gas-phase reaction Ir(iPr-amd)(chd) + NH3 → Ir(NH2)(chd) + HiPr-amd, chd: 1,3-cyclohexadiene, iPr-amd: N,N'-diisopropylacetamidinato by ωB97M-V => magnitude of the imaginary vibrational frequency at the first-order saddle point 633 cm⁻¹, length of the N-H bond being cleaved at the first-order saddle point 1.485 Å, length of the Ir-N bond being cleaved at the first-order saddle point 2.290 Å, N-H distance of the forming bond at the TS 1.149 Å, Ir-N distance of the forming bond at the TS 2.132 Å
the gas-phase reaction Sb(NMe2)3 + HF → SbF(NMe2)2 + HNMe2 by PBE0-D3(BJ) => magnitude of the imaginary vibrational frequency at the first-order saddle point 275 cm⁻¹, length of the F-H bond being cleaved at the first-order saddle point 1.200 Å, length of the Sb-N bond being cleaved at the first-order saddle point 2.174 Å, N-H distance of the forming bond at the TS 1.206 Å, Sb-F distance of the forming bond at the TS 2.708 Å
gas-phase reaction WO2I2 + H2 → WO2HI + HI by PBE0-D3(BJ) => magnitude of the imaginary vibrational frequency at the first-order saddle point 125 cm⁻¹, d(H-H) of the breaking bond in the transition state 1.233 Å, length of the W-I bond being cleaved at the first-order saddle point 3.230 Å, I-H distance of the forming bond at the TS 1.739 Å, W-H distance of the forming bond at the TS 1.763 Å
gas-phase reaction GaH2(OSiMe3) → GaH + SiMe3(OH) by PBE0-D3(BJ) => magnitude of the imaginary vibrational frequency at the first-order saddle point 1496 cm⁻¹, length of the Ga-H bond being cleaved at the first-order saddle point 1.626 Å, length of the Ga-O bond being cleaved at the first-order saddle point 1.993 Å, O-H distance of the forming bond at the TS 1.384 Å
the gas-phase reaction NCCHO → HCN + CO by PBE0-D3(BJ) => ν‡ (magnitude of the imaginary frequency) 1418 cm⁻¹, transition-state C–H bond length for the bond being broken 1.103 Å, d<sub>TS</sub>(C–C) of the breaking bond 2.244 Å, length of the forming C-H bond in the transition state 1.793 Å
the gas-phase reaction InH2(CF3) → InH + CHF3 by PBE0-D3(BJ) => magnitude of the imaginary vibrational frequency at the first-order saddle point 1045 cm⁻¹, length of the In-H bond being cleaved at the first-order saddle point 1.698 Å, length of the In-C bond being cleaved at the first-order saddle point 2.661 Å, C-H distance of the forming bond at the TS 1.898 Å
gas-phase reaction AlH2(nPr) → AlH3 + propene by PBE0-D3(BJ) => magnitude of the imaginary vibrational frequency at the first-order saddle point 687 cm⁻¹, length of the C-H bond being cleaved at the first-order saddle point 1.751 Å, length of the Al-C bond being cleaved at the first-order saddle point 2.123 Å, Al-H distance of the forming bond at the TS 1.660 Å
gas-phase reaction Zn(tBu)Cl → ZnHCl + Me2C=CH2 by PBE0-D3(BJ) => magnitude of the imaginary vibrational frequency at the first-order saddle point 940 cm⁻¹, length of the C-H bond being cleaved at the first-order saddle point 1.639 Å, length of the Zn-C bond being cleaved at the first-order saddle point 2.060 Å, Zn-H distance of the forming bond at the TS 1.674 Å
gas-phase reaction ZnH(vinyl) → Zn + C2H4 by PBE0-D3(BJ) => magnitude of the imaginary vibrational frequency at the first-order saddle point 1110 cm⁻¹, length of the Zn-H bond being cleaved at the first-order saddle point 1.762 Å, length of the Zn-C bond being cleaved at the first-order saddle point 1.970 Å, C-H distance of the forming bond at the TS 1.853 Å
gas-phase reaction B(NiPr2)3 → BH(NiPr2)2 + iPrN=CMe2 by PBE0-D3(BJ) => magnitude of the imaginary vibrational frequency at the first-order saddle point 455 cm⁻¹, length of the C-H bond being cleaved at the first-order saddle point 1.825 Å, length of the B-N bond being cleaved at the first-order saddle point 1.739 Å, B-H distance of the forming bond at the TS 1.286 Å
gas-phase reaction SiH3Me → SiH2 + CH4 by PBE0-D3(BJ) => magnitude of the imaginary vibrational frequency at the first-order saddle point 1224 cm⁻¹, length of the Si-H bond being cleaved at the first-order saddle point 1.511 Å, length of the Si-C bond being cleaved at the first-order saddle point 2.243 Å, C-H distance of the forming bond at the TS 1.516 Å
gas-phase reaction IrHBr2 → IrBr + HBr by PBE0-D3(BJ) => magnitude of the imaginary vibrational frequency at the first-order saddle point 729 cm⁻¹, length of the Ir-H bond being cleaved at the first-order saddle point 2.441 Å, length of the Ir-Br bond being cleaved at the first-order saddle point 2.464 Å, Br-H distance of the forming bond at the TS 1.454 Å
gas-phase reaction Nb(OEt)5 → NbH(OEt)4 + MeCHO by PBE0-D3(BJ) => magnitude of the imaginary vibrational frequency at the first-order saddle point 81 cm⁻¹, length of the C-H bond being cleaved at the first-order saddle point 2.277 Å, length of the Nb-O bond being cleaved at the first-order saddle point 2.475 Å, Nb-H distance of the forming bond at the TS 1.826 Å
gas-phase reaction Hf(NEt2)4 + NH3 → Hf(NH2)(NEt2)3 + HNEt2 by PBE0-D3(BJ) => magnitude of the imaginary vibrational frequency at the first-order saddle point 1256 cm⁻¹, length of the N-H bond being cleaved at the first-order saddle point 1.282 Å, length of the Hf-N bond being cleaved at the first-order saddle point 2.288 Å, N-H distance of the forming bond at the TS 1.309 Å, Hf-N distance of the forming bond at the TS 2.310 Å
the gas-phase reaction InBr3 + H2S → InBr2(SH) + HBr by PBE0-D3(BJ) => magnitude of the imaginary vibrational frequency at the first-order saddle point 82 cm⁻¹, length of the S-H bond being cleaved at the first-order saddle point 2.017 Å, length of the In-Br bond being cleaved at the first-order saddle point 2.882 Å, Br-H distance of the forming bond at the TS 1.521 Å, In-S distance of the forming bond at the TS 2.451 Å
gas-phase reaction Mo(OiPr)6 + H2O → Mo(OH)(OiPr)5 + iPrOH by PBE0-D3(BJ) => magnitude of the imaginary vibrational frequency at the first-order saddle point 534 cm⁻¹, length of the O-H bond being cleaved at the first-order saddle point 1.144 Å, length of the Mo-O bond being cleaved at the first-order saddle point 2.209 Å, O-H distance of the forming bond at the TS 1.239 Å, Mo-O distance of the forming bond at the TS 2.228 Å
gas-phase reaction InMe2(NEtMe) → InMe2(NHMe) + C2H4 by PBE0-D3(BJ) => magnitude of the imaginary vibrational frequency at the first-order saddle point 1051 cm⁻¹, length of the C-H bond being cleaved at the first-order saddle point 1.678 Å, length of the N-C bond being cleaved at the first-order saddle point 1.532 Å, N-H distance of the forming bond at the TS 1.158 Å
gas-phase reaction SiH3(NsBu2) + H2O → SiH2(NsBu2)(OH) + H2 by PBE0-D3(BJ) => magnitude of the imaginary vibrational frequency at the first-order saddle point 1154 cm⁻¹, length of the O-H bond being cleaved at the first-order saddle point 1.126 Å, length of the Si-H bond being cleaved at the first-order saddle point 1.765 Å, length of the incipient H-H bond at the saddle point 1.133 Å, Si-O distance of the forming bond at the TS 1.896 Å
gas-phase reaction CoHCl → Co + HCl by PBE0-D3(BJ) => magnitude of the imaginary vibrational frequency at the first-order saddle point 78 cm⁻¹, length of the Co-H bond being cleaved at the first-order saddle point 1.880 Å, length of the Co-Cl bond being cleaved at the first-order saddle point 2.930 Å, Cl-H distance of the forming bond at the TS 1.356 Å
gas-phase reaction SiH3OCH(CH2N(CH3)2)(CH3) → Hdmap + SiH2, Hdmap: 1-dimethylamino-2-propanol by PBE0-D3(BJ) => ν‡ (magnitude of the imaginary frequency) 679 cm⁻¹, transition-state Si–H bond length for the bond being broken 1.547 Å, transition-state Si–O bond length for the bond being broken 2.843 Å, length of the forming O-H bond in the transition state 1.632 Å
the gas-phase reaction HfCp(OiPr)3 → HfCp(OH)(OiPr)2 + propene by PBE0-D3(BJ) => magnitude of the imaginary vibrational frequency at the first-order saddle point 1851 cm⁻¹, length of the C-H bond being cleaved at the first-order saddle point 1.321 Å, length of the O-C bond being cleaved at the first-order saddle point 2.002 Å, O-H distance of the forming bond at the TS 1.329 Å
gas-phase reaction Zr(OtBu)4 + H2S → Zr(OtBu)3(SH) + tBuOH by PBE0-D3(BJ) => magnitude of the imaginary vibrational frequency at the first-order saddle point 788 cm⁻¹, length of the S-H bond being cleaved at the first-order saddle point 1.561 Å, length of the Zr-O bond being cleaved at the first-order saddle point 2.095 Å, O-H distance of the forming bond at the TS 1.291 Å, Zr-S distance of the forming bond at the TS 2.959 Å
gas-phase reaction Hf(iBu)4 → HfH(iBu)3 + Me2C=CH2 by PBE0-D3(BJ) => magnitude of the imaginary vibrational frequency at the first-order saddle point 109 cm⁻¹, length of the C-H bond being cleaved at the first-order saddle point 2.043 Å, length of the Hf-C bond being cleaved at the first-order saddle point 2.504 Å, Hf-H distance of the forming bond at the TS 1.869 Å
gas-phase reaction HfCl3(O2CH) → HfHCl3 + CO2 by PBE0-D3(BJ) => magnitude of the imaginary vibrational frequency at the first-order saddle point 262 cm⁻¹, length of the C-H bond being cleaved at the first-order saddle point 1.845 Å, length of the Hf-O bond being cleaved at the first-order saddle point 3.799 Å, Hf-H distance of the forming bond at the TS 1.876 Å
gas-phase reaction Sc(dmap)3 + H2O → Sc(OH)(dmap)2 + Hdmap, dmap: 1-dimethylamino-2-propoxo by PBE0-D3(BJ) => magnitude of the imaginary vibrational frequency at the first-order saddle point 65 cm⁻¹, length of the O-H bond being cleaved at the first-order saddle point 1.359 Å, length of the Sc-O bond being cleaved at the first-order saddle point 2.324 Å, O-H distance of the forming bond at the TS 1.077 Å, Sc-O distance of the forming bond at the TS 2.179 Å
the gas-phase reaction Si(nPr)Cl3 → SiHCl3 + propene by PBE0-D3(BJ) => magnitude of the imaginary vibrational frequency at the first-order saddle point 376 cm⁻¹, length of the C-H bond being cleaved at the first-order saddle point 1.940 Å, length of the Si-C bond being cleaved at the first-order saddle point 2.078 Å, Si-H distance of the forming bond at the TS 1.534 Å
gas-phase reaction SbH2(OMe) → SbH3 + HCHO by PBE0-D3(BJ) => magnitude of the imaginary vibrational frequency at the first-order saddle point 881 cm⁻¹, length of the C-H bond being cleaved at the first-order saddle point 1.350 Å, length of the Sb-O bond being cleaved at the first-order saddle point 2.331 Å, Sb-H distance of the forming bond at the TS 1.895 Å
gas-phase reaction SeH(iPr) → SeH2 + propene by PBE0-D3(BJ) => magnitude of the imaginary vibrational frequency at the first-order saddle point 690 cm⁻¹, length of the C-H bond being cleaved at the first-order saddle point 1.253 Å, length of the Se-C bond being cleaved at the first-order saddle point 2.837 Å, Se-H distance of the forming bond at the TS 1.854 Å
the gas-phase reaction AlCl2(OMe) → AlHCl2 + HCHO by PBE0-D3(BJ) => magnitude of the imaginary vibrational frequency at the first-order saddle point 388 cm⁻¹, length of the C-H bond being cleaved at the first-order saddle point 2.126 Å, length of the Al-O bond being cleaved at the first-order saddle point 1.933 Å, Al-H distance of the forming bond at the TS 1.630 Å
the gas-phase reaction GeI4 + HF → GeFI3 + HI by PBE0-D3(BJ) => magnitude of the imaginary vibrational frequency at the first-order saddle point 245 cm⁻¹, length of the F-H bond being cleaved at the first-order saddle point 1.076 Å, length of the Ge-I bond being cleaved at the first-order saddle point 3.125 Å, I-H distance of the forming bond at the TS 1.960 Å, Ge-F distance of the forming bond at the TS 1.993 Å
gas-phase reaction AlCl2(NHEt) → AlCl2(NH2) + C2H4 by PBE0-D3(BJ) => magnitude of the imaginary vibrational frequency at the first-order saddle point 829 cm⁻¹, length of the C-H bond being cleaved at the first-order saddle point 1.810 Å, length of the N-C bond being cleaved at the first-order saddle point 1.607 Å, N-H distance of the forming bond at the TS 1.116 Å
gas-phase reaction TiEt4 + HF → TiEt3F + C2H6 by ωB97M-V => magnitude of the imaginary vibrational frequency at the first-order saddle point 122 cm⁻¹, length of the F-H bond being cleaved at the first-order saddle point 0.999 Å, length of the Ti-C bond being cleaved at the first-order saddle point 2.203 Å, C-H distance of the forming bond at the TS 1.668 Å, Ti-F distance of the forming bond at the TS 2.328 Å